BaMn2O4 in Pbcm, #57, double counting: following, bands: pbesol, kelvin: 600, wavelength: 633
functional: PBEsol+DMFT at 600 K with no U on the anions, paramagnetic, at long wavelengths
DMFT refractive index n in the long-wavelength limit: 2.24

La2FeGaO6 in P2_1/c, #14
functional: PBEsol+DMFT at 600 K with no U on the anions, paramagnetic, at long wavelengths
DMFT refractive index n in the long-wavelength limit: 2.22

SrNi2V2O8 in I4_1cd, #110
functional: r²SCAN+DMFT at 600 K with no U on the anions, paramagnetic, at long wavelengths
DMFT refractive index n in the long-wavelength limit: 2.17

Ni2InNbO6 in R3, #146
functional: r²SCAN+DMFT at 600 K with no U on the anions, paramagnetic, at long wavelengths
DMFT refractive index n in the long-wavelength limit: 2.192

double perovskite Ca2NiWO6
functional: r²SCAN+DMFT at 600 K with no U on the anions, paramagnetic, at long wavelengths
DMFT refractive index n in the long-wavelength limit: 2.177

K2V3O8 in P4bm
functional: r²SCAN+DMFT at 600 K with no U on the anions, paramagnetic, at long wavelengths
DMFT refractive index n in the long-wavelength limit: 2.039

In2V2O7 in C2/m
functional: r²SCAN+DMFT at 600 K with no U on the anions, paramagnetic, at long wavelengths
remark: with a gap that is probably too wide
DMFT refractive index n in the long-wavelength limit: 3.022

spiroffite-type Co2Te3O8
functional: PBEsol+DMFT at 600 K with no U on the anions, paramagnetic, at long wavelengths
DMFT refractive index n in the long-wavelength limit: 2.22

VO in Pmmn, #59
functional: r²SCAN+DMFT at 600 K with no U on the anions, paramagnetic, at long wavelengths
DMFT refractive index n in the long-wavelength limit: 2.31